First-principles data

Within PBE0-D3(BJ)//ωB97X-D3(BJ), gaseous Cu(thd) (name: (2,2,6,6-tetramethyl-3,5-heptanedionato)copper) (remark: not checked against measurements; the double hybrid and the other functionals disagree) is found to have a vertical IP of 7.54 eV and an adiabatic ionization potential of 7.22 eV.